Calculations on the reaction N-H* + HfCl4 → N-HfCl3* + HCl at a full inhibitor layer of 1,2,4-triazole (bound by triazole + NH2* → C2H2N3* + NH3; 3.4 per nm²), less one molecule per cell, on a-Si3N4 with 4.3 NH2/nm² and 4.3 NH/nm² (1.16 nm² supercell) with optB88-vdW//r2SCAN+rVV10 (remark: not checked against measurements; an unconfirmed saddle; its edge-sharing tetrahedra may be unusually reactive; one patch of a glass that a learned potential made; the slab has a lower form) yield a ΔE‡ relative to the separated reactants of 0.28 eV, an activation barrier relative to the adsorbed state of 2.30 eV and an ETS(inhibited) − ETS(uninhibited), each at its best site of 1.51 eV.
With ωB97M-V//r2SCAN+rVV10, we obtain for the reaction Mo(CO)6 → Mo(CO)5* + CO at a full inhibitor layer of HCOOH (bound by HCOOH + OH* → CHO2* + H2O; 4.1 per nm²) on a-SiO2 with an OH site density of 4.1 sites/nm² (1.45 nm² supercell) (remark: not checked against measurements; an unconfirmed saddle; one patch of a glass that a learned potential made; the slab has a lower form) a ΔE‡ relative to the separated reactants of 0.75 eV, an activation barrier relative to the adsorbed state of 1.33 eV and an ETS(inhibited) − ETS(uninhibited), each at its best site of 0.54 eV.
With optB88-vdW//r2SCAN+rVV10, we obtain for the reaction [C2F3O2]* + HfCl4 → Cl* + [C2F3O2]HfCl3* at a full inhibitor layer of CF3COOH (bound by CF3COOH → C2O2F3* + ½ H2; 6.3 per nm²), less one molecule per cell, on clean ruthenium (0001) surface (1.57 nm² supercell) (remark: not checked against measurements; the top may be a constrained point on the way into the layer) a ΔE‡ relative to the separated reactants of 0.70 eV.
Calculations on the reaction Hf(NMe2)4 → Hf(NMe2)3* + NMe2* (Hf(NMe2)4 = tetrakis(dimethylamido)hafnium) at a full inhibitor layer of butanal (bound by butanal → C4H7O* + ½ H2; 4.0 per nm²) on clean tungsten (110) surface (1.48 nm² supercell) with optB88-vdW//r2SCAN+rVV10 (remark: not checked against measurements; a higher saddle may lie on the way; the inhibitors move aside, over an unknown barrier) yield a ΔE‡ relative to the separated reactants of 2.58 eV, an activation barrier relative to the adsorbed state of 3.49 eV and an ETS(inhibited) − ETS(uninhibited), each at its best site of 5.54 eV.
Calculations on the reaction O-H* + HfCl4 → O-HfCl3* + HCl at a full inhibitor layer of butylamine (bound by BuNH2 + OH* → C4H10N* + H2O; 4.2 per nm²) on a-HfO2 with an OH site density of 6.7 sites/nm² (1.19 nm² supercell) with rev-vdW-DF2//r2SCAN+rVV10 (remark: not checked against measurements; from a constrained structure, not a true saddle; one patch of a glass that a learned potential made; the top may be a constrained point on the way into the layer) yield a ΔE‡ relative to the separated reactants of -0.04 eV and an ETS(inhibited) − ETS(uninhibited), each at its best site of 1.28 eV.
With HSE06-D3(BJ)//r2SCAN+rVV10, we obtain for the reaction [C4H10O3P]* + Ru(tmm)(CO)3 → [C4H10O3P]Ru(tmm)(CO)2* + CO (Ru(tmm)(CO)3 = tricarbonyl(trimethylenemethane)ruthenium) at a full inhibitor layer of butylphosphonic acid (bound by BuPO3H2 + OH* → PC4H10O3* + H2O; 5.4 per nm²), less one molecule per cell, on amorphous Al2O3 with 7.2 OH per nm² (1.11 nm² cell) (remark: not checked against measurements; one patch of a glass that a learned potential made; the reference layer relaxed to a lower form; the slab has a lower form) a ΔE‡ relative to the separated reactants of 1.19 eV, an activation barrier relative to the adsorbed state of 1.77 eV, a reaction energy from the separated reactants to the adsorbed products of 1.02 eV and a ΔEr for non-interacting reactants going to non-interacting products of 1.26 eV.